A (110)-oriented film of CoAgAl$_2$ (approximately 8 Å thick, indexed in the ordered unit cell, with In on the outermost Al sites) was studied in PBE, where its work function equals 4.33 eV. Within PBEsol, the (010) BaNi$_2$As$_2$ surface in C2/m (film thickness 8.4 Å) is found to have a work function of 3.88 eV. Within PBEsol, the (100) surface of Sc3In2N5 in C2/m (9.2 Å film) is found to have a work function of 5.18 eV. the (10$\bar{1}$0) hexagonal Laves phase ZrAl$_2$ surface (film thickness 4.6 Å) was studied in r2SCAN, where its work function equals 3.83 eV. Within PBE, the (10$\bar{1}$0) NiAgCu$_2$ surface in P$\bar{3}$m1 (film thickness 4.6 Å) is found to have a work function of 4.78 eV. Within PBEsol, the (111) Al$_2$Ti surface in Fm$\bar{3}$m (film thickness 10.7 Å) (remark: doubtful: the cells may differ in a second way, such as a distortion that only some of them made, so their differences needn't come from the stated change) is found to have a work function of 3.40 eV. the (010) Pt$_2$AgCu$_4$Al$_3$ surface in Cm (film thickness 4.2 Å) was studied in PBEsol, where its work function equals 4.53 eV. Within r²SCAN+D4, the (001) ZnSb$_2$ surface in Pa$\bar{3}$ (film thickness 16.4 Å) is found to have a work function of 4.76 eV. the (11$\bar{2}$0) ThPd$_2$H$_2$ surface in P6/mmm (film thickness 4.6 Å) was studied in r2SCAN, where its work function equals 4.36 eV. the (0001) Ni$_2$In$_3$ surface in P$\bar{3}$m1 (film thickness 5.4 Å) was studied in PBE, where its work function equals 4.27 eV. Within PBE, the (11$\bar{2}$0) ZrWC surface in P3m1 (film thickness 7.8 Å) is found to have a work function of 3.29 eV. Within PBEsol, the (001) ZrGe$_2$ surface in Cmcm (film thickness 9.4 Å) is found to have a work function of 4.25 eV. Experimentally, the (001) surface of Cu (Fm-3m) has a work function of 4.59 eV (fcc, single crystal, (001) face). Within PBEsol, the (001) Cu surface (film thickness 7.2 Å) is found to have a work function of 4.63 eV. Within PBEsol, the (0001) Ni$_2$Ga$_3$ surface in P$\bar{3}$m1 (film thickness 9.9 Å) is found to have a work function of 4.42 eV. Within PBE, the (100) rutile IrO$_2$ surface (film thickness 6.8 Å) is found to have a work function of 6.31 eV. Within PBEsol, the (010) NbMo$_2$ surface in Fmmm (film thickness 6.8 Å) is found to have a work function of 4.73 eV. Experimentally, the (001) surface of Mo (Im-3m) has a work function of 4.4 eV (single crystal, (001) face). Within RPBE, the (001) Mo surface (film thickness 9.4 Å) is found to have a work function of 3.71 eV. In experiments on NiSi2 (Fm-3m), the work function is 5.03 eV. Within PBE, the (0001) NiSi$_2$ surface in P$\bar{3}$m1 (film thickness 21.2 Å) is found to have a work function of 5.52 eV. The (100) surface of CaCoNiAs2 in I-4m2 (4.0 Å film) was studied in PBEsol, where its work function equals 4.65 eV. In experiments on TiN (Fm-3m), the work function is 4.5 eV. Within RPBE, the (001) TiN surface (film thickness 6.4 Å) is found to have a work function of 2.72 eV. Within LDA, the (001) cubic Ti$_2$C surface (film thickness 8.6 Å) is found to have a work function of 3.96 eV. Within LDA, the (010) ordered W$_{0.5}$Mo$_{0.5}$ surface in Cmmm (film thickness 6.7 Å) is found to have a work function of 4.77 eV. the (010) Ti$_2$CSi surface in Pmc2$_1$ (film thickness 9.4 Å) was studied in r2SCAN, where its work function equals 4.31 eV. The (11-20) surface of In2Al5 in R-3m (7.7 Å film) was studied in optB88-vdW, where its work function equals 3.81 eV.